| Crystal | Symmetry | System | Functional | Remark | Result |
|---|---|---|---|---|---|
| omega-phase niobium | - | +1.5% uniaxial deformation along [1-100] | r²SCAN | - | density of states within about 0.2 eV of the Fermi energy 0.948 states/eV per atom; average electron speed at the Fermi level 4.701 10⁵ m/s; energy difference ΔE with respect to the unstrained lattice 2.423 meV/atom; uniaxial tensile stress (negative in compression) 2.764 GPa |
| TaZrCrMo3 | R3m | - | r²SCAN | doubtful: the average over energy may be far from the value at the Fermi level itself, and can even change the other way | density of states within about 0.2 eV of the Fermi energy 0.583 states/eV per atom |
| trigonal Ti6O | P-31m | - | optB86b-vdW | - | density of states within about 0.2 eV of the Fermi energy 0.788 states/eV per atom |
| MnCoTe | F-43m | +3% uniaxial strain along [111], other dimensions held | TPSS | - | density of states within about 0.2 eV of the Fermi energy 0.468 states/eV per atom; average electron speed at the Fermi level 4.184 10⁵ m/s; spin polarisation near the Fermi level 99.22 %; maximum site-projected spin moment 3.641 μB |
| orthorhombic WMoIrRh | Pmmm | - | rev-vdW-DF2 | - | density of states within about 0.2 eV of the Fermi energy 0.498 states/eV per atom; average electron speed at the Fermi level 7.054 10⁵ m/s |
| orthorhombic VGe2 (vanadium digermanide) | Fddd | - | MGGAC | - | density of states within about 0.2 eV of the Fermi energy 0.597 states/eV per atom |
| trigonal TiMo3C2N2 | P-3m1 | - | HSE06 | - | density of states within about 0.2 eV of the Fermi energy 0.285 states/eV per atom |
| tetragonal MgZrRuCu | P4mm | - | GGA-PBEsol | doubtful | density of states within about 0.2 eV of the Fermi energy 0.706 states/eV per atom; average electron speed at the Fermi level 3.106 10⁵ m/s |
| HfZr3 | Pmm2 | - | GGA-PBEsol | - | density of states within about 0.2 eV of the Fermi energy 1.041 states/eV per atom; polarization-averaged intraband plasma energy 3.954 eV; mean ρ_0 × λ over crystal directions 13.72 10⁻¹⁶ Ω m² |
| hexagonal YNiAl | P-62m | - | LDA | - | density of states within about 0.2 eV of the Fermi energy 0.797 states/eV per atom |
| tetragonal TiIrAl5 | P4/mmm | - | HISS | doubtful: the k-mesh, or the interpolation on it, may be too coarse | density of states within about 0.2 eV of the Fermi energy 0.276 states/eV per atom |
| LaMo2Si2C | P4/mmm | +2.4% uniaxial strain along [110] | r2SCAN+SOC | - | density of states within about 0.2 eV of the Fermi energy 0.428 states/eV per atom; energy difference ΔE with respect to the unstrained lattice 7.251 meV/atom; uniaxial tensile stress (negative in compression) 5.818 GPa |
| tetragonal AgZnGaAl2 | I4mm | - | LDA | - | density of states within about 0.2 eV of the Fermi energy 0.265 states/eV per atom |
| tetragonal CoNi2Cd3 | P4/mmm | - | LDA | - | density of states within about 0.2 eV of the Fermi energy 0.725 states/eV per atom |
| ScMn5 | F-43m | - | r2SCAN-L | not the ground state | density of states within about 0.2 eV of the Fermi energy 1.282 states/eV per atom; spin polarisation near the Fermi level -60.48 %; maximum site-projected spin moment 4.006 μB |
| cubic ScZrRuIr | F-43m | - | r2SCAN+SOC | - | density of states within about 0.2 eV of the Fermi energy 0.243 states/eV per atom |